{"formula": "a-InGaZnO4 (cooling rate 3 K/ps)", "case": "In atom (neighbours O at 2.13, 2.13, 2.22 and 2.28 Å; H at 1.77 Å; nearest metal Zn at 3.19 Å; 1.77 Å from the defect) at an O vacancy holding one H (charge -1; as H on metal; the missing O was bonded to 1 In, 1 Ga and 2 Zn; nearest metals Ga at 1.7 Å, Zn at 1.9 Å, In at 2.4 Å, Zn at 2.5 Å and Ga at 3.5 Å)", "xc": "r²SCAN", "remark": "not checked against measurements; a learned potential made the glass; it may ionize in a larger cell; metals trap two of the electrons, and in HSE06 such forms are almost never as stable as charge +1; without the cell's charged background, about 0.2 eV higher per unit of positive charge; with the core hole its sign may differ", "initial-state indium 1s core-electron binding energy minus its mean value in the film without defects [eV]": 0.00, "initial-state chemical shift of the In 1s XPS binding energy from the same atom's defect-free value [eV]": -0.54}